Within PBEsol+DMFT, Ga4 Mn1 (Im-3m, cubic) (P = 2 GPa) is found to have a maximum PM-phase persistent d-shell moment of 0.651 μB, a largest instantaneous d-shell magnetic moment of 1.990 μB and a quasiparticle mass enhancement of 1.691.

Within PBEsol+DMFT, CoPd5 (P-62m) is found to have a maximum PM-phase persistent d-shell moment of 1.952 μB and a largest instantaneous d-shell magnetic moment of 2.075 μB.

C1 Mg1 Mo1 Ni2 (P4/mmm, tetragonal) (keeping the MgFeNi2C lattice) was studied in PBEsol+DMFT, where its maximum PM-phase persistent d-shell moment equals 0.590 μB and its largest instantaneous d-shell magnetic moment equals 1.752 μB.

molybdenum digermanide (MoGe2) (Fddd, orthorhombic) was studied in PBEsol+DMFT, where its maximum PM-phase persistent d-shell moment equals 0.090 μB, its largest instantaneous d-shell magnetic moment equals 1.736 μB and its quasiparticle mass enhancement equals 1.067.

Pt1 Ru2 (C2/c, monoclinic) was studied in PBEsol+DMFT, where its maximum PM-phase persistent d-shell moment equals 0.136 μB, its largest instantaneous d-shell magnetic moment equals 1.600 μB and its quasiparticle mass enhancement equals 1.164.

Al1 Fe1 Ni1 Ti1 (F-43m, cubic) was studied in PBEsol+DMFT, where its maximum PM-phase persistent d-shell moment equals 0.505 μB, its largest instantaneous d-shell magnetic moment equals 1.722 μB and its quasiparticle mass enhancement equals 1.606.

Within PBEsol+DMFT, D022 NbAl3 (I4/mmm) is found to have a maximum PM-phase persistent d-shell moment of 0.080 μB, a largest instantaneous d-shell magnetic moment of 1.699 μB and a quasiparticle mass enhancement of 1.086.

Within PBEsol+DMFT, Ga4 Ta3 V1 (Cm, monoclinic) is found to have a maximum PM-phase persistent d-shell moment of 0.274 μB, a largest instantaneous d-shell magnetic moment of 1.888 μB and a quasiparticle mass enhancement of 1.151.

Be1 Mn3 S4 (Cm, monoclinic) was studied in PBEsol+DMFT, where its maximum PM-phase persistent d-shell moment equals 4.664 μB and its largest instantaneous d-shell magnetic moment equals 4.699 μB.

Within PBEsol+DMFT, TaTiB4 (P6/mmm) is found to have a maximum PM-phase persistent d-shell moment of 0.074 μB, a largest instantaneous d-shell magnetic moment of 1.556 μB and a quasiparticle mass enhancement of 1.049.

Within PBEsol+DMFT, B6 Nb1 W2 (R-3m, rhombohedral) is found to have a maximum PM-phase persistent d-shell moment of 0.039 μB, a largest instantaneous d-shell magnetic moment of 1.672 μB and a quasiparticle mass enhancement of 1.021.

Hf1 N3 Ti1 W1 (P-3m1, trigonal) was studied in PBEsol+DMFT, where its maximum PM-phase persistent d-shell moment equals 0.107 μB, its largest instantaneous d-shell magnetic moment equals 1.427 μB and its quasiparticle mass enhancement equals 1.085.